DFT results

alpha-cristobalite SiO$_2$ (101) surface, single silanol coverage 4.9 /nm², reaction O-Hf(C5H5)(NMe2)2* + N2H4 → O-Hf(C5H5)(NMe2)(NHNH2)* + HNMe2 (co-reactant's ligand exchange; following O-H* + HfCp(NMe2)3 → O-Hf(C5H5)(NMe2)2* + HNMe2; the grafted Hf is bonded to one O of the surface), periodic surface cell, 1.63 nm²
functional: ωB97M-V//r2SCAN+rVV10
remark: not checked against measurements
adsorption energy before reaction (negative if bound): -0.82 eV
reaction energy from separated reactants to separated products: -0.41 eV
pre-desorption reaction energy, from separated reactants to adsorbed products: -0.61 eV
product desorption energy: 0.20 eV